Calculated properties

* rocksalt titanium mononitride [Fm-3m, no. 225], +1.6% [111] uniaxial strain, lateral dimensions fixed: MEAM (force field) E_strain 3.561 meV atom⁻¹, uniaxial normal stress (compression negative) 7.410 GPa
* trigonal Ru3SiGe4 [P3m1, no. 156], -2.25% (0001) biaxial strain: PET-OMat-S (machine-learned potential) E_strain 8.075 meV atom⁻¹, ⟨σ∥⟩ (tension positive) -3.127 GPa
* monoclinic HfTi3Ge2Si6 [P2, no. 3], -0.75% (001) biaxial strain: MACE-MPA-0 (machine-learned potential) E_strain 1.611 meV atom⁻¹, ⟨σ∥⟩ (tension positive) -2.302 GPa
* tetragonal FePtNi6 [P4/mmm, no. 123], uniaxial strain ε = +1% along [110]: MACE-MPA-0 (machine-learned potential) E_strain 0.916 meV atom⁻¹, uniaxial normal stress (compression negative) 2.461 GPa
* beta-tin-type InSb [I-4m2], +1.6% biaxial strain in the (001) plane: DFT-r2SCAN (remark: doubtful) E_strain 5.391 meV atom⁻¹
* cubic carbon [Fd-3m, no. 227], (001) plane strained biaxially by -3%, remaining dimensions unchanged: MEAM (force field) E_strain 33.14 meV atom⁻¹, ⟨σ∥⟩ (tension positive) -33.43 GPa
* trigonal SnGe3 [P3m1, no. 156], uniaxial strain ε = +2.4% along [0001]: DFT-PBEsol E_strain 5.190 meV atom⁻¹, uniaxial normal stress (compression negative) 2.707 GPa
* Ru5Cu2Al7 [P4/mmm], +0.8% biaxial strain in the (001) plane: PET-OMat-S (machine-learned potential) E_strain 1.556 meV atom⁻¹, ⟨σ∥⟩ (tension positive) 2.311 GPa